{"compound": "O_i in a-In-Zn-O (In:Zn = 1:1)", "system": "peroxide dumbbell when relaxed at charge 0, O–Zn 2.12 Å and O–In 2.19 Å at one end, O–In 2.25/2.34/2.55 Å at the other", "method": "DD-PBE0", "remark": "a learned potential made the glass; not checked against measurements, and a related check on crystals missed; a single hole may be bound too weakly; one site in one model; includes a lasting rearrangement of the glass", "transition level below conduction band (0/-1) [eV]": 0.14, "transition level below conduction band (-1/-2) [eV]": 1.21, "transition level above valence band (0/-1) [eV]": 2.47, "transition level above valence band (-1/-2) [eV]": 1.40}
{"compound": "Ge(100)-(2×1):H with one H bonded to each Ge of every dimer", "system": "band of the rock of CH2 bonded to C and N (mixed with the rock of CH3 bonded to C; the lower in wavenumber of 2 such; 2 modes per cell) at the reacting site after the step Ge-H* + Hf(NEtMe)4 → Ge-Hf(NEtMe)3* + HNEtMe, A_cell = 1.3 nm²", "method": "r2SCAN+rVV10", "remark": "not checked against measurements; this method's intensities are noisy on Si and Ge, and weak ones by twofold or more; the product may have lower forms", "infrared intensity (per cell, field normal to the surface) [km/mol]": 1.2}
{"compound": "amorphous Si3N4 with 4.3 NH2 and 4.3 NH per nm²", "system": "etch step (*N)2(*NH)Si(NH2) + HF(g) + HF(g) → (*N)(*NH)SiF(NH2) + *NH + HF(g) (HF breaking the Si-N back bond (to *N), with a second HF as the proton's relay), at the Si that starts bonded to N at 1.71, N at 1.71, N at 1.81 and N at 1.85 Å, whose 1.81 Å bond breaks, 1.16 nm² cell", "method": "RPBE//r2SCAN+rVV10", "remark": "not checked against measurements; its edge-sharing tetrahedra may be unusually reactive; one patch of a glass that a learned potential made; one site of one small amorphous model; the surface is metastable, as it has a lower form", "reaction energy (from the separated reactants to the separated products) [eV]": -0.56, "reaction energy (from the separated reactants to the adsorbed products, before desorption) [eV]": -0.87}
{"compound": "Rh(111) with an adatom", "system": "reaction Rh* + Hhfac(g) → Rh(hfac)(g) + 0.5 H2(g) at the added Rh atom (originally bonded to 3 Rh), 1.55 nm² cell", "method": "RPBE//r2SCAN+rVV10", "remark": "not checked against measurements; a structure isn't fully relaxed; another spin state is close in energy; its electronic state is in doubt; r2SCAN+rVV10's magnetism here may be an artefact", "overall reaction energy per atom removed [eV]": 1.97}
{"compound": "polar orthorhombic (Pca21) Hf0.5Zr0.5O2 with Ge on 6.25% of the cation sites", "system": "(001) film at +1% biaxial strain, one quasi-random Hf15Zr15Ge2O64 cell, uniform polarization reversal with the polar and spacer layers swapping roles", "method": "DFT-PBEsol", "remark": "the same calculation in r2SCAN+rVV10 missed its lab check; real films switch at far lower fields", "intrinsic coercive field from the path's steepest slope (forward) [MV/cm]": 21.3, "intrinsic coercive field from the path's steepest slope (backward) [MV/cm]": 22.8}
{"compound": "clean Cu(100)", "system": "etch step NF3(g) → F (on 2 Cu) + NF2 (on 3 Cu) (NF3 breaking its N-F bond), A = 1.01 nm² per surface cell", "method": "r2SCAN+rVV10", "F-N distance at the transition state (a bond that the reaction breaks) [Å]": 1.57, "lower bound on the transition state's imaginary frequency [cm-1]": 449}
{"compound": "pristine (0001) facet of α-phase Al2O3", "system": "Al atom (bonded to 3 Cl, and to 3 O of the surface) of intact adsorbed AlCl3, coverage 0.73 × 10¹⁴ cm⁻²", "method": "PBEsol ΔSCF on r2SCAN+rVV10 geometries", "remark": "not checked against measurements", "core-level Al 2p3/2 binding-energy shift (relative to Al bonded to 3 Cl in gaseous AlCl3) [eV]": -2.03}
{"compound": "AlMe3 adsorbed on amorphous SiO2 with 2.1 OSiMe3 and 2.1 OH per nm²", "system": "molecular adsorbate, areal density 0.69 nm⁻²", "method": "RPA@PBEsol//r2SCAN+rVV10", "remark": "not checked against measurements; distant slab atoms move, so it may depend on the cell's size; one small patch, and a learned potential made the glass; counts from the monomer, though the vapour can be largely dimers; the surface is metastable, as it has a lower form", "adsorption energy (negative if bound) [eV]": -0.89}
{"compound": "SiH2Cl2(a) → SiHCl2(a) + H(a) on the Si-terminated (10-12) face of NbSi2", "method": "rev-vdW-DF2", "remark": "not checked against measurements", "reaction energy (each species adsorbed separately) [eV]": -0.41}
{"compound": "the gas-phase dissociative electron attachment e⁻ + Ru(Me-amd)(CO)2 → Ru(CO)2⁻ + Me-amd", "system": "Me-amd: N,N'-dimethylacetamidinato", "method": "B2GP-PLYP-D3(BJ)//ωB97X-D3(BJ)", "remark": "not checked against measurements", "thermochemical threshold energy at 0 K [eV]": 2.65}
{"compound": "magnesium-doped HfO2 in the polar Pca2_1 phase, Mg on 3.12% of cation sites with compensating V_O on 1.56% of O sites", "system": "(111) epitaxial film, +3% biaxial strain, alloy modeled by one Hf31MgO63 SQS", "method": "r2SCAN+rVV10", "mean Bader charge of Mg [e]": 1.77, "mean Bader charge of Hf [e]": 2.73, "mean Bader charge of O [e]": -1.37}
{"compound": "BaGaGe", "space_group": "P63/mmc", "system": "r2SCAN structure", "method": "r2SCAN + SOC", "ballistic conductance per area (across the (0001) plane) [×10¹⁵ S/m²]": 0.261, "ballistic conductance per area (across the (10-10) plane) [×10¹⁵ S/m²]": 0.315, "ballistic conductance per area (across the (11-20) plane) [×10¹⁵ S/m²]": 0.316, "ballistic conductance per area (across the (10-11) plane) [×10¹⁵ S/m²]": 0.314}
{"compound": "In-Ga-Zn oxide (amorphous, 1:1:2 metal atomic ratio)", "system": "O atom (bonded to 1 In, 1 Ga and 2 Zn; 3.62 Å from the defect) at interstitial H (charge +1; as a hydroxyl; nearest metals Zn at 2.3 Å, Zn at 2.5 Å, Ga at 2.5 Å, In at 2.9 Å and Ga at 3.0 Å)", "method": "LAK on r2SCAN geometries", "remark": "such values missed their lab check; a learned potential made the glass; the sign means little, as η is near 1", "quadrupole coupling C_Q of ¹⁷O [MHz]": -2.36}
{"compound": "single molybdenum adatom on a suspended pristine graphene membrane", "method": "rev-vdW-DF2 on r2SCAN+rVV10 geometries", "remark": "not checked against measurements; assumes that the spin changes freely", "barrier to pass through the sheet from where it lands [eV]": 6.35}
{"compound": "clean Ru(0001)", "system": "surface Ru atom (bonded to 9 Ru, and to Cl of the adsorbate; level with the adsorbate-free surface's top heavy atom; one of 3 alike) beside reacted HfCp2Cl2 (split into C10H10ClHf (on Ru) and Cl (on Ru)), coverage 0.99 × 10¹⁴ cm⁻²", "method": "r2SCAN ΔSCF on r2SCAN+rVV10 geometries", "remark": "its lab check passed, but had no case like this; other products may be lower", "core-level Ru 3d5/2 binding energy (from the Fermi level, calibrated to one measured line) [eV]": 279.73, "core-level Ru 3d5/2 binding-energy shift (relative to the substrate's own line) [eV]": -0.27, "initial-state part of the Ru 3d5/2 shift (relative to the substrate's own line) [eV]": -0.21, "final-state (screening) part of the Ru 3d5/2 shift (relative to the substrate's own line) [eV]": -0.06}
{"compound": "ordered Hf0.5Zr0.5O2", "space_group": "No. 7", "system": "pair made of the oxygen self-interstitial and an interstitial hydrogen atom, polar orthorhombic phase, Hf and Zr in alternate (001) planes, charge +1, on the O site with 2 Zr at 2.04 to 2.16 Å and 1 Hf at 2.13 Å, atom: O with 1 O at 1.45 Å, 2 Hf at 2.10 to 2.74 Å and 2 Zr at 2.18 to 2.75 Å, bonded to the defect's own O", "method": "HSE06 ΔSCF on r2SCAN geometries", "remark": "such values missed their lab check", "core-level O 1s binding-energy shift (relative to the same site in the perfect crystal) [eV]": 2.78, "core-level O 1s binding-energy shift (relative to the mean over O's sites in the perfect crystal) [eV]": 2.54}